Simulation summary

SrCaO$_{2}$ [P4/mmm, #123], fixed CaCdO$_{2}$ cell
functional: vdW-DF-cx
calculated energy band gap: 2.91 eV

double perovskite Sr$_{2}$AlTaO$_{6}$, at p = 5 GPa
functional: DD-PBE0
calculated energy band gap: 5.78 eV

KGeO$_{3}$ [P4mm, #99], fixed KSnO$_{3}$ cell
functional: HSE06 hybrid DFT
calculated energy band gap: 0.00 eV

LaLu$_{3}$Ag$_{4}$O$_{4}$ [I4mm, #107]
functional: rev-vdW-DF2
calculated energy band gap: 0.00 eV

Sn2SSeTe2 [#160]
functional: HISS
calculated energy band gap: 0.00 eV

ZnO [I4/m]
functional: RS-DDH+SOC
calculated energy band gap: 3.68 eV
expt.: ZnO (hexagonal): band gap 3.2 eV (300 K, direct)

SnSi$_{3}$ [Pmmn, #59]
functional: r²SCAN+rVV10
calculated energy band gap: 0.43 eV

YLiO2 [R-3m]
functional: DFT-LDA
calculated energy band gap: 3.41 eV

Cu$_{2}$InAlSe$_{4}$ [I-4, #82], (001) in-plane biaxial strain of +1.5%
functional: TASK
calculated energy band gap: 1.16 eV

SnSiS2Te2 [P21]
functional: DFT-LDA
calculated energy band gap: 1.24 eV

Ag2ZnSiS2Se2 [Fmm2, No. 42], fixed Ag2ZnGeS2Se2 cell
functional: HSE06 hybrid DFT
calculated energy band gap: 1.51 eV

MgSbO2F [P21/m], +2% uniaxial strain along [001], other dimensions held
functional: r²SCAN+rVV10
calculated energy band gap: 3.78 eV